Relaxed structures from a DFT study of SiH3 adsorbed on Si-terminated Mo3Si(110) precovered with 17.7 Mo per nm²

They can include metastable forms and reference structures, such as a clean host or a free molecule. Learned potentials proposed many of the starting structures, and made any amorphous part.

A slab (H3Mo72Si25), relaxed in rev-vdW-DF2 with the first 32 atoms held:
100
Lattice="11.9807 0 0 -3.9936 11.2955 0 0 0 25" pbc="T T F"
Si 5.99 0 6
Si 9.984 1.412 6
Si 1.997 2.824 6
Si 5.99 4.236 6
Si -1.997 5.648 6
Si 1.997 7.06 6
Si 5.99 8.472 6
Si -1.997 9.884 6
Mo 0.499 0.706 6.865
Mo 3.494 0.706 6.865
Mo -0.499 3.53 6.865
Mo 8.486 3.53 6.865
Mo 4.493 6.354 6.865
Mo 7.488 6.354 6.865
Mo 0.499 9.178 6.865
Mo 3.494 9.178 6.865
Mo 7.987 0.706 7.729
Mo 5.99 2.118 7.729
Mo 3.994 3.53 7.729
Mo 1.997 4.942 7.729
Mo 0 6.354 7.729
Mo -1.997 7.766 7.729
Mo 7.987 9.178 7.729
Mo 5.99 10.589 7.729
Mo 1.498 2.118 8.594
Mo 10.483 2.118 8.594
Mo 6.489 4.942 8.594
Mo 9.485 4.942 8.594
Mo 2.496 7.766 8.594
Mo 5.491 7.766 8.594
Mo -1.498 10.589 8.594
Mo 1.498 10.589 8.594
Si 0.008 0.014 9.431
Si 3.98 1.402 9.434
Si 7.994 2.834 9.429
Si -0.008 4.224 9.43
Si 4.004 5.66 9.431
Si 7.979 7.048 9.43
Si 0.006 8.479 9.441
Si 3.988 9.867 9.434
Mo 6.5 0.721 10.317
Mo 9.465 0.674 10.329
Mo 5.467 3.5 10.329
Mo 2.515 3.566 10.323
Mo 1.482 6.333 10.32
Mo -1.481 6.377 10.342
Mo -2.51 9.156 10.32
Mo 6.517 9.208 10.323
Mo 1.993 0.711 11.187
Mo -0.006 2.118 11.191
Mo 9.983 3.533 11.181
Mo 7.991 4.942 11.181
Mo 5.992 6.348 11.191
Mo 4 7.764 11.187
Mo 1.997 9.174 11.193
Mo -0.003 10.589 11.193
Mo 7.49 2.121 12.025
Mo 0.48 4.915 12.038
Mo 3.529 4.99 12.048
Mo 8.467 7.739 12.038
Mo 7.522 10.638 12.048
Mo 4.452 2.078 12.053
Mo -0.473 7.803 12.059
Mo 4.469 10.538 12.053
Si 9.995 1.422 12.897
Si 2.002 2.817 12.868
Si 5.996 4.249 12.897
Si 9.969 5.627 12.929
Si 2.01 7.074 12.863
Si 5.982 8.475 12.868
Si -1.988 9.9 12.863
Si 1.977 11.268 12.868
Mo -0.505 3.504 13.85
Mo 8.517 3.573 13.767
Mo 7.466 6.339 13.849
Mo 3.458 0.675 13.928
Mo 0.526 0.759 13.927
Mo 4.534 6.398 13.927
Mo 3.478 9.133 13.928
Mo 0.522 9.21 13.946
Mo 8.003 0.695 14.502
Mo 5.975 2.129 14.502
Mo 4.006 3.568 14.485
Mo 2.011 4.949 14.464
Mo -0.028 6.342 14.491
Mo -1.998 7.736 14.491
Mo 7.989 9.194 14.464
Mo 6.022 10.614 14.485
Mo 1.549 2.333 15.378
Mo 2.349 7.558 15.362
Mo 5.679 7.885 15.378
Mo -1.643 10.383 15.362
Mo 1.627 10.774 15.365
Mo 10.327 2.147 15.454
Mo 6.568 4.804 15.455
Mo 9.437 4.875 15.522
Si 7.847 2.625 16.274
H 10.384 3.573 16.687
H 7.894 5.334 16.688
H 7.738 2.473 17.769

A slab (H3Mo72Si25), relaxed in rev-vdW-DF2 with the first 32 atoms held:
100
Lattice="11.9807 0 0 -3.9936 11.2955 0 0 0 25" pbc="T T F"
Si 5.99 0 6
Si 9.984 1.412 6
Si 1.997 2.824 6
Si 5.99 4.236 6
Si -1.997 5.648 6
Si 1.997 7.06 6
Si 5.99 8.472 6
Si -1.997 9.884 6
Mo 0.499 0.706 6.865
Mo 3.494 0.706 6.865
Mo -0.499 3.53 6.865
Mo 8.486 3.53 6.865
Mo 4.493 6.354 6.865
Mo 7.488 6.354 6.865
Mo 0.499 9.178 6.865
Mo 3.494 9.178 6.865
Mo 7.987 0.706 7.729
Mo 5.99 2.118 7.729
Mo 3.994 3.53 7.729
Mo 1.997 4.942 7.729
Mo 0 6.354 7.729
Mo -1.997 7.766 7.729
Mo 7.987 9.178 7.729
Mo 5.99 10.589 7.729
Mo 1.498 2.118 8.594
Mo 10.483 2.118 8.594
Mo 6.489 4.942 8.594
Mo 9.485 4.942 8.594
Mo 2.496 7.766 8.594
Mo 5.491 7.766 8.594
Mo -1.498 10.589 8.594
Mo 1.498 10.589 8.594
Si 0.007 0.01 9.432
Si 3.984 1.398 9.428
Si 7.999 2.836 9.433
Si -0.011 4.223 9.433
Si 4.001 5.663 9.433
Si 7.978 7.047 9.432
Si 0.007 8.482 9.432
Si 3.986 9.869 9.433
Mo 6.513 0.736 10.324
Mo 9.463 0.673 10.322
Mo 5.473 3.504 10.316
Mo 2.516 3.562 10.324
Mo 1.473 6.322 10.322
Mo -1.479 6.385 10.324
Mo -2.519 9.145 10.323
Mo 6.513 9.206 10.324
Mo 1.994 0.704 11.179
Mo -0.002 2.115 11.183
Mo 9.982 3.527 11.192
Mo 7.989 4.942 11.188
Mo 5.99 6.355 11.188
Mo 3.992 7.764 11.192
Mo 1.995 9.175 11.183
Mo 0 10.586 11.179
Mo 4.466 2.08 12.037
Mo 7.521 2.16 12.057
Mo 0.464 4.896 12.053
Mo 3.523 4.987 12.057
Mo 8.453 7.719 12.058
Mo -0.461 7.807 12.06
Mo 4.461 10.541 12.053
Mo 7.514 10.639 12.06
Si -1.994 9.887 12.838
Si 9.994 1.419 12.863
Si 1.978 2.808 12.854
Si 6.002 4.252 12.855
Si 9.977 5.632 12.864
Si 2 7.071 12.863
Si 5.978 8.46 12.864
Si 1.988 11.272 12.854
Mo 0.541 0.738 13.936
Mo 3.463 0.661 13.87
Mo -0.514 3.465 13.923
Mo 8.527 3.572 13.922
Mo 7.453 6.304 13.92
Mo 4.519 6.406 13.922
Mo 3.438 9.142 13.923
Mo 0.515 9.228 13.936
Mo 7.983 0.698 14.473
Mo 5.99 2.118 14.461
Mo 3.994 3.53 14.461
Mo 1.991 4.936 14.473
Mo -0.003 6.34 14.471
Mo -2 7.772 14.477
Mo 7.994 9.177 14.477
Mo 5.978 10.582 14.471
Mo 10.344 1.935 15.366
Mo 1.788 2.237 15.402
Mo 6.36 4.759 15.363
Mo 9.636 5.105 15.369
Mo 2.37 7.574 15.366
Mo 5.595 7.963 15.369
Mo -1.625 10.409 15.383
Mo 1.512 10.903 15.402
H 4.734 0.126 17.088
H 2.537 1.681 17.087
H -1.503 10.582 17.296
Si 3.353 0.505 17.848

A slab (H3Mo72Si25), relaxed in rev-vdW-DF2 with the first 32 atoms held:
100
Lattice="11.9807 0 0 -3.9936 11.2955 0 0 0 25" pbc="T T F"
Si 5.99 0 6
Si 9.984 1.412 6
Si 1.997 2.824 6
Si 5.99 4.236 6
Si -1.997 5.648 6
Si 1.997 7.06 6
Si 5.99 8.472 6
Si -1.997 9.884 6
Mo 0.499 0.706 6.865
Mo 3.494 0.706 6.865
Mo -0.499 3.53 6.865
Mo 8.486 3.53 6.865
Mo 4.493 6.354 6.865
Mo 7.488 6.354 6.865
Mo 0.499 9.178 6.865
Mo 3.494 9.178 6.865
Mo 7.987 0.706 7.729
Mo 5.99 2.118 7.729
Mo 3.994 3.53 7.729
Mo 1.997 4.942 7.729
Mo 0 6.354 7.729
Mo -1.997 7.766 7.729
Mo 7.987 9.178 7.729
Mo 5.99 10.589 7.729
Mo 1.498 2.118 8.594
Mo 10.483 2.118 8.594
Mo 6.489 4.942 8.594
Mo 9.485 4.942 8.594
Mo 2.496 7.766 8.594
Mo 5.491 7.766 8.594
Mo -1.498 10.589 8.594
Mo 1.498 10.589 8.594
Si 0.013 0.011 9.434
Si 3.981 1.404 9.427
Si 7.996 2.836 9.437
Si -0.006 4.223 9.435
Si 4 5.663 9.434
Si 7.977 7.05 9.435
Si 0.003 8.476 9.431
Si 3.99 9.869 9.427
Mo 6.503 0.725 10.326
Mo 9.475 0.682 10.316
Mo 5.472 3.513 10.316
Mo 2.518 3.564 10.325
Mo 1.475 6.323 10.335
Mo -1.488 6.367 10.325
Mo -2.517 9.146 10.335
Mo 6.515 9.21 10.325
Mo 1.998 0.7 11.193
Mo 0.009 2.119 11.19
Mo 9.989 3.532 11.196
Mo 7.988 4.947 11.196
Mo 5.989 6.362 11.19
Mo 3.988 7.765 11.193
Mo 1.996 9.176 11.166
Mo -0.001 10.588 11.166
Mo 4.473 2.093 12.029
Mo 7.506 2.143 12.031
Mo -0.501 7.762 12.04
Mo 4.476 10.562 12.029
Mo 0.475 4.901 12.069
Mo 3.526 4.994 12.055
Mo 8.456 7.729 12.069
Mo 7.527 10.636 12.055
Si 10.005 1.419 12.856
Si 1.989 2.829 12.872
Si 5.991 4.257 12.856
Si 9.966 5.622 12.896
Si 2.009 7.077 12.91
Si 5.999 8.465 12.872
Si -1.984 9.9 12.91
Si 1.986 11.28 12.892
Mo 0.545 9.242 13.741
Mo 3.477 0.681 13.843
Mo 3.477 9.152 13.843
Mo 0.545 0.755 13.931
Mo -0.521 3.488 13.937
Mo 8.478 3.517 13.891
Mo 7.456 6.318 13.936
Mo 4.524 6.414 13.931
Mo 7.957 0.688 14.477
Mo 5.984 2.083 14.477
Mo 4.001 3.535 14.461
Mo 2.04 4.971 14.497
Mo 0.044 6.331 14.543
Mo -2.033 7.799 14.543
Mo 8.001 9.228 14.498
Mo 5.993 10.597 14.461
Mo 10.296 1.943 15.361
Mo 1.704 2.232 15.386
Mo 6.388 4.706 15.361
Mo 9.543 5.022 15.378
Mo 5.531 7.998 15.386
Mo 2.387 7.813 15.502
Mo -1.417 10.502 15.502
Mo 1.495 10.585 15.515
H -1.367 6.538 15.892
Si -0.021 8.441 16.124
H 2.622 9.298 16.634
H -0.095 11.22 16.633
